LAK on r2SCAN geometries run on non-crystalline In2O3, In atom (bonded to 6 O; 2.87 Å from the defect) at interstitial H (charge -1; as a hydroxyl; nearest metals In at 2.9 Å, In at 2.9 Å, In at 2.9 Å, In at 3.0 Å and In at 3.0 Å) (remark: such values missed their lab check, which had only other elements; a learned potential made the glass; it may ionize in a larger cell; metals trap two of the electrons, and in HSE06 such forms are almost never as stable as charge +1; includes a lasting rearrangement of the glass) finished: ¹¹⁵In quadrupolar coupling constant C_Q = 210 MHz
r2SCAN-D4/SMD//B3LYP-D4 run on aqueous cleavage of the Si-O bond of Si(CH3)(OH)2-OSiH3 (a cluster model of a low-k organosilicate) by HF with acetic acid, associative mechanism, 3 additional explicit waters, preformed etchant complex at 1 mol/L (remark: this method missed its lab check) finished: Δ‡G at 25 °C (greatest increase from the reactants or any preceding local minimum) = 50.1 kJ/mol, base-10 logarithm of the per-bond Eyring rate in s⁻¹ at 25 °C and a pre-associated etchant concentration of 1 mol L⁻¹ = 4.0
r2SCAN+rVV10 run on a-C:H (36 at.% H, C96H54), one NO molecule, one simulation cell's bottleneck, ring of 21 C atoms, centered 1.29 Å from the closest atom of the pristine glass, closest contact O···H = 2.07 Å (remark: the glass is a bond-switching model; the search can miss sites where the gas takes an electron or reacts) finished: hop length d over the migration barrier = 4.9 angstrom, max net atomic shift over the hop (glass atoms only) = 0.4 angstrom, single-hop migration barrier from the shallower site (coarser settings) = 0.98 eV, diffusion barrier of that individual hop from its more stable site, with coarser settings = 1.28 eV
HSE06 (relaxed in HSE06) run on F on O's site in amorphous In-Ga-Zn oxide (In:Ga:Zn = 3:1:1), at an O site originally bonded to In at 2.10 Å, In at 2.18 Å, In at 2.23 Å, In at 2.40 Å (remark: a learned potential made the glass; not checked against measurements; one site in one model) finished: transition level (+/-) below E_c = -1.21 eV
r2SCAN+rVV10 run on hydroxylated β-Ga2O3(010) (terminal OH: 5.8 nm⁻², bridging OH: 5.8 nm⁻²) after 11.6 OH → F substitutions per nm², 1.37 nm² surface cell (remark: a rebuilt layer, which a real surface needn't reach; from a provisional projection) finished: mean ICOHP per F–Ga bond, added F with 2 Ga neighbours = -4.79 eV, mean ICOBI per F–Ga bond, added F with 2 Ga neighbors = 0.40
HSE06 + transition-state theory with a kT/h prefactor run on oxygen vacancy near the a-HfO2/a-Al2O3 interface, 5.0 Å into the amorphous Al2O3 from interface 1, total charge +1, reaction: H in the O vacancy → the vacancy + H on a nearby anion (remark: one path at one site in one model; not checked against measurements) finished: log10(k_forward [s⁻¹]), ZPE included, at 125 °C = -23.0, log10(k_forward [s⁻¹]), ZPE included, at 400 °C = -8.1
LAK on r2SCAN geometries run on Si3Ge (P-4m2) with P on 3.12% of the Ge sites (3.8×10²⁰ cm⁻³), ordered alloy, periodic array of neutral dopants, at the undoped r2SCAN lattice, no spin-orbit coupling (remark: not checked against measurements) finished: number of conduction-band electrons per donor = 1
r2SCAN run on a-InGaZnO (In:Ga:Zn = 1:3:2), In atom (neighbours O at 2.05, 2.09, 2.10, 2.15 and 2.32 Å; nearest metal In at 3.20 Å; 4.94 Å from the defect) at an O vacancy (charge +1; the missing O was bonded to 2 Ga and 1 Zn; nearest metals Ga at 1.8 Å, Ga at 1.8 Å, Zn at 2.1 Å, Ga at 2.9 Å and Zn at 3.5 Å) (remark: not checked against measurements; a learned potential made the glass; this method's Ga and In couplings were 30 to 70% too small in two measured radicals; the isotropic part lacks core polarization; this form is never the stable one in HSE06) finished: ¹¹⁵In isotropic hyperfine coupling constant = 25.2 MHz, principal ¹¹⁵In hyperfine coupling constant of least magnitude = 23.9 MHz, ¹¹⁵In hyperfine coupling tensor principal component (intermediate in magnitude) = 24.1 MHz, A_max(¹¹⁵In) (hyperfine principal value of largest magnitude) = 27.6 MHz
r2SCAN with HSE06 band edges run on w-AlN, boron at an interstitial site (B_i) (remark: a lower state may be missing; such peaks were too low in GaN) finished: luminescence band maximum for radiative capture of an electron by the defect with charge +2 = 1.63 eV
ωB97M-V//ωB97X-D3(BJ) run on gas-phase dissociation Bi(NMe2)⁻ → Bi + NMe2⁻ (remark: not checked against measurements) finished: 0 K dissociation energy = 2.22 eV
ωB97M-V//ωB97X-D3(BJ) run on gaseous ZnH(CF3), name: hydrido(trifluoromethyl)zinc finished: E(cation, optimized) − E(cation, neutral geometry) = -0.88 eV
r2SCAN run on alpha-quartz O2Si [P3_221], substitutional nitrogen on the oxygen site (N_O), spin state with total moment 2 μB for defect charge +1 and 1 μB for defect charge 0 (remark: from an extrapolated curve; such values missed their lab check) finished: Franck–Condon relaxation energy in charge state +1 after a vertical transition from charge state 0 = 1.03 eV, Huang–Rhys S of the final charge state +1 after a vertical transition at the geometry of charge state 0 = 21